Calculated properties

Within r2SCAN+D4, NaHSe [P4/nmm, #129] is found to have an orientationally averaged effective hole mass (harmonic average) of 1.145 m_0.
Within SevenNet-0 (machine-learned potential), Hf3Nb3Ge2Si [P-62m] is found to have a formation enthalpy of -0.52 eV per atom.
Within PBEsol, MnCo4Pd4 [I4/mmm, #139] is found to have a B0 of 191 GPa.
Cu3Co4Ag [Cm, #8] (same cell size and shape as Ir3Co4Ag) was studied in PBEsol, where its density of states N(E) averaged over approximately EF ± 0.2 eV equals 0.803 states/eV per atom, its spin polarisation near the Fermi level equals -55.79 % and its largest on-site spin moment equals 1.752 Bohr magnetons.